DFT results

Crystal & Space group & Case & experiment & Theory & Remark & Result \\
\hline
ordered InSb0.2As0.8 & I4/mmm & - & - & LAK & - & mean density of states in a window of roughly ±0.2 eV centred on EF 0.487 states/eV per atom \\
Ca6In2O & Fm-3m & +2% biaxial strain in the (110) plane, other dimensions held & - & PBEsol & - & mean density of states in a window of roughly ±0.2 eV centred on EF 1.061 states/eV per atom; ΔE vs. the undeformed cell 5.276 meV per atom; mean in-plane stress σ∥ (positive = tensile) 1.671 GPa \\
intermetallic Ti2Fe3Al & P4/mmm & +3% axial strain in the [001] direction & - & r²SCAN & - & mean density of states in a window of roughly ±0.2 eV centred on EF 0.838 states/eV per atom; ΔE vs. the undeformed cell 10.13 meV per atom; tension-positive uniaxial stress 9.114 GPa \\
intermetallic Ta3W2Mo3 & Immm & - & - & PBEsol & - & mean density of states in a window of roughly ±0.2 eV centred on EF 0.457 states/eV per atom \\
tantalum dioxide & Fm-3m & - & - & v2-sregTM & - & mean density of states in a window of roughly ±0.2 eV centred on EF 1.451 states/eV per atom; mean carrier speed at the Fermi energy 1.788 10⁵ m/s \\
Sr2PdPtAu2Al4 & Amm2 & - & - & HSE03+SOC & - & mean density of states in a window of roughly ±0.2 eV centred on EF 0.438 states/eV per atom \\
intermetallic Pt5Sn2 & P4/mmm & - & - & HISS & - & mean density of states in a window of roughly ±0.2 eV centred on EF 0.150 states/eV per atom; polycrystalline shear modulus in the Voigt-Reuss-Hill approximation 72.49 GPa; modulus of elasticity (Hill average) 194.5 GPa; C11 276.6 GPa; C12 149.1 GPa; C13 183.2 GPa \\
NbWCN & P3m1 & - & - & WC & - & mean density of states in a window of roughly ±0.2 eV centred on EF 0.450 states/eV per atom \\
Zr3NbCN2 & Imm2 & - & - & r²SCAN & - & mean density of states in a window of roughly ±0.2 eV centred on EF 0.437 states/eV per atom \\
MnN2Se2 & P-3m1 & biaxially strained by -3% in the (0001) plane & - & PBEsol & - & mean density of states in a window of roughly ±0.2 eV centred on EF 0.261 states/eV per atom; spin polarization around the Fermi energy -49.62 %; largest on-site spin moment 2.781 μB \\
Ta3ZnN (tantalum zinc nitride) & Cmcm & at a pressure of 2 GPa & - & r2SCAN+SOC & - & mean density of states in a window of roughly ±0.2 eV centred on EF 0.321 states/eV per atom \\
SrTaNiAs2 (strontium tantalum nickel arsenide) & I-4m2 & - & - & HISS & - & mean density of states in a window of roughly ±0.2 eV centred on EF 0.499 states/eV per atom \\
hcp aluminum & P63/mmc & - & Al (Fm-3m): shear modulus = 26 GPa (typical value), Young's modulus = 70 GPa (bulk), Poisson's ratio = 0.34 (bulk) & WC & - & mean density of states in a window of roughly ±0.2 eV centred on EF 0.412 states/eV per atom; mean carrier speed at the Fermi energy 15.17 10⁵ m/s; polycrystalline shear modulus in the Voigt-Reuss-Hill approximation 20.92 GPa; modulus of elasticity (Hill average) 57.52 GPa; E − E(Pm-3n) -47.34 meV per atom; Poisson's ratio (Voigt–Reuss–Hill average) 0.375 \\
ordered CoGa0.8Al0.2 & P4/mmm & -0.75% axial strain in the [110] direction & - & HSE12s+SOC & doubtful: the cells may be in different spin or electronic states, so their differences needn't come from the stated change & mean density of states in a window of roughly ±0.2 eV centred on EF 0.236 states/eV per atom \\
Bi3Se4 (bismuth selenide) & R-3m & - & - & LDA & - & mean density of states in a window of roughly ±0.2 eV centred on EF 0.388 states/eV per atom \\
intermetallic RuPtAgAl & F-43m & - & - & HSE06 & doubtful: the average over energy may be far from the value at the Fermi level itself, and can even change the other way & mean density of states in a window of roughly ±0.2 eV centred on EF 0.518 states/eV per atom \\
HfCoNiSi2 (hafnium cobalt nickel silicide) & Cccm & biaxially strained by +2.4% in the (001) plane & - & SCAN & - & mean density of states in a window of roughly ±0.2 eV centred on EF 0.567 states/eV per atom \\
FeRhNi4 & Amm2 & - & - & PBEsol & - & mean density of states in a window of roughly ±0.2 eV centred on EF 1.000 states/eV per atom; spin polarization around the Fermi energy -52.22 %; largest on-site spin moment 2.797 μB \\
Sc3Hf2N4 & R-3m & -1% uniaxial strain along [0001] & - & PBEsol & - & mean density of states in a window of roughly ±0.2 eV centred on EF 0.322 states/eV per atom; ΔE vs. the undeformed cell 1.114 meV per atom; tension-positive uniaxial stress -2.935 GPa \\
L12 VCo3 & - & biaxially strained by +2.4% in the (001) plane & - & MS2 & - & mean density of states in a window of roughly ±0.2 eV centred on EF 0.549 states/eV per atom; mean carrier speed at the Fermi energy 3.088 10⁵ m/s \\
intermetallic Cd5Cu & Pmmm & - & - & r²SCAN & - & mean density of states in a window of roughly ±0.2 eV centred on EF 0.273 states/eV per atom; E − E(P4/mmm) -10.52 meV per atom \\
intermetallic Ni2AgSn & F-43m & - & - & LAK & - & mean density of states in a window of roughly ±0.2 eV centred on EF 0.576 states/eV per atom; mean carrier speed at the Fermi energy 6.174 10⁵ m/s \\
Y2Ni4AlSi3 (yttrium nickel aluminum silicide) & P-4m2 & biaxially strained by +1.6% in the (001) plane & - & vdW-DF-C09 & doubtful & mean density of states in a window of roughly ±0.2 eV centred on EF 0.531 states/eV per atom \\
ordered NbS1.5Te0.5 & - & 2D sheet, +1.6% uniaxial strain along the shortest lattice vector & - & r²SCAN & - & mean density of states in a window of roughly ±0.2 eV centred on EF 0.728 states/eV per atom; ΔE vs. the undeformed cell 1.970 meV per atom; σ2D (uniaxial, tensile positive) 1.273 N/m \\